DFT results

PBEsol predicts that KCaCO3F (space group P-6m2, No. 187) (ε_biax = -3.6% in the (0001) plane) has a lowest zone-center optical phonon frequency (negative if imaginary) of 113.9 cm^-1, an orientationally averaged electronic relative permittivity εr,∞ of 2.510, a directionally averaged long-wavelength refractive index of 1.584 and a birefringence n∥ − n⊥ relative to the optic axis of -0.135.